Q: What does HSE06 give for Cu$_6$Zn$_5$Ge [P2/m, No. 10]?
A: The density of states within about 0.4 eV of the Fermi level is 0.178 states/eV per atom.

Q: What does PBEsol give for ordered Sc$_4$Al$_{0.5}$In$_{0.5}$BiN$_2$ [Imm2, No. 44]?
A: The density of states within about 0.4 eV of the Fermi level is 0.485 states/eV per atom and the energy of mixing from Sc4InBiN2 and Sc4AlBiN2 in the P-6m2 structure is 0.730 meV/atom.

Q: What does optB88-vdW give for a silicon dopant on a gallium site (SiGa) in Hf$_2$GaC [R3m, No. 160] (substituted fraction x = 1/7)?
A: The density of states within about 0.4 eV of the Fermi level is 0.337 states/eV per atom.

Q: What does LDA give for Cl substituting for Se (next to 3 Zr) in ZrPtSe2Te2 [P3m1] (1 in 8)?
A: The density of states within about 0.4 eV of the Fermi level is 0.317 states/eV per atom.